Calculated properties

Q: What does PET-OMAD-S (machine-learned potential) give for rhombohedral SnY2S (R-3m, No. 166)?
A: The lowest zone-centre optic mode frequency (negative when imaginary) is 111.5 cm⁻¹.

Q: What does HSE12 give for monoclinic Pt2ScSi2 (C2/m, No. 12)?
A: The lowest zone-centre optic mode frequency (negative when imaginary) is 93.28 cm⁻¹.

Q: What does PBEsol give for BaZrTe3 (Cmmm)?
A: The lowest zone-centre optic mode frequency (negative when imaginary) is -39.13 cm⁻¹.

Measurements on unstrained MgSe (rock salt, Fm-3m) find a refractive index of 2.44 (at 589 nm). Measurements on unstrained MgSe (rock-salt, Fm-3m) find an electronic permittivity of 5.95.
Task: estimate the r2SCAN+D3(BJ) result for rock-salt MgSe (+3.6% [001] uniaxial strain, lateral dimensions fixed).
Answer: lowest zone-centre optic mode frequency (negative when imaginary) 119.2 cm⁻¹, one-third of the trace of the high-frequency dielectric tensor 5.757, mean long-wavelength refractive index 2.399 and birefringence Δn (ne − no) 0.019